PBEsol predicts that the (010) surface of Mg2CdSe3 [Cc] (12.7 Å film) has an ionization energy of 6.18 eV.

vdW-DF2 predicts that the (001) surface of Na2Li2HfO4 [C2/m] (6.1 Å film) has an ionization energy of 4.51 eV.

r²SCAN gives the (11-20) face of SnHgSr [P63mc, no. 186] (slab thickness = 4.9 Å) an ionization energy of 3.35 eV.

HSE06 gives the (100) face of perovskite VGdO3 (slab thickness = 11.2 Å) (remark: not the ground state) an ionization energy of 4.38 eV.

optB88-vdW gives the (010) face of HfCu2S3 [P21/m, no. 11] (slab thickness = 5.5 Å) an ionization energy of 5.28 eV.

HSEsol predicts that the (110) face of SnGe2 [Imma, no. 74] (hydrogen-terminated film, 11.9 Å thick) (remark: doubtful: this k-mesh is coarse for a metal) has an ionization energy of 4.81 eV.

PBEsol gives the (11-20) face of AgNa4I5 [R-3m, no. 166] (slab thickness = 6.7 Å) an ionization energy of 4.79 eV.

rVV10 predicts that a 2D form of Pt2ZrS2Se4 [Cm, no. 8] (4 layers thick) (remark: doubtful) has an ionization energy of 5.66 eV.

LDA gives the (11-20) face of ScBN2 [P3m1, no. 156] (slab thickness = 9.1 Å) an ionization energy of 2.95 eV.

LDA predicts that a substitutional In impurity at the Al site (In_Al) in a sheet of AlAsSiS (substituted fraction x = 1/12) (remark: doubtful) has an ionization energy of 5.86 eV.

LDA gives the (001) face of AuRbSeS2 [C2/c, no. 15] (slab thickness = 13.7 Å) an ionization energy of 4.98 eV.

optB88-vdW predicts that a 2D form of LiH2N [C2/c, no. 15] (3 layers thick) has an ionization energy of 4.52 eV.

HSEsol gives the (11-20) face of AlIrBaO6 [P312, no. 149] (slab thickness = 10.1 Å) an ionization energy of 6.76 eV.

PBEsol gives a 2D form of CaO4Cl2 an ionization energy of 4.83 eV.

PBEsol+D3(BJ) predicts that the (010) face of GaCaLiN2 [P21/c, no. 14] (slab thickness = 13.8 Å) has an ionization energy of 3.98 eV.

PBEsol+D3(BJ) gives a 2D form of In4Se3S (remark: doubtful) an ionization energy of 6.03 eV.

r²SCAN gives the (110) face of CaHe2ZrF6 [Fm-3m, no. 225] (slab thickness = 6.0 Å) an ionization energy of 9.49 eV.

HSE06 gives the (110) face of AgScSrSSe2 [Cmcm, no. 63] (slab thickness = 7.7 Å) an ionization energy of 5.38 eV.

PBEsol gives the (010) face of AlLiSe2 [Pna21, no. 33] (slab thickness = 16.5 Å) an ionization energy of 6.22 eV.

HISS predicts that the (010) face of Ga5PAs2Sb2 [Cm, no. 8] (slab thickness = 8.2 Å) has an ionization energy of 5.50 eV.

LDA predicts that the (11-20) face of CuRb2Cs3Sb2 [R-3m, no. 166] (slab thickness = 12.5 Å) has an ionization energy of 2.42 eV.

HSE06 gives the (010) surface of FeAsTe [P21/c] (9.1 Å film) an ionization energy of 5.67 eV.

HSE06 gives the (010) face of GaIn3P3Sb [Amm2, no. 38] (slab thickness = 12.5 Å) an ionization energy of 4.82 eV.

HSE06 gives the (100) face of Bi2O2Se [C2/c, no. 15] (slab thickness = 16.5 Å) an ionization energy of 4.89 eV. As measured, Bi2O2Se (I4/mmm) has an ionisation energy of 5.1 eV (n-type, valence band level).